Calculated properties

Within HSEsol, a (110) slab of chalcopyrite ZnGeN2 (8.0 Å thick film) is found to have an ionization potential (IP) of 6.57 eV.